Calculated properties

Within transition-state theory on optB88-vdW//r2SCAN+rVV10, the reaction O-H* + Ru(EtCp)(dmpd) → O-Ru(dmpd)* + EtCpH (Ru(EtCp)(dmpd) = (2,4-dimethylpentadienyl)(ethylcyclopentadienyl)ruthenium) on amorphous Al2O3 with 7.2 OH per nm² (1.11 nm² cell, gas at 10 Pa) (remark: r2SCAN+rVV10 missed its lab check on sticking probabilities; crowded by its periodic images; one patch of a glass that a learned potential made; the slab has a lower form) is found to have a log10 of the net rate per site in s⁻¹ at 150 °C, for this reaction in the absence of competing ones of -11.6, a log10 of the net rate per site in s⁻¹ at 250 °C, for this reaction in the absence of competing ones of -7.4, a log10 of the net rate per site in s⁻¹ at 350 °C, for this reaction in the absence of competing ones of -5.5 and a log10 of the net rate per site in s⁻¹ at 450 °C, for this reaction in the absence of competing ones of -4.2.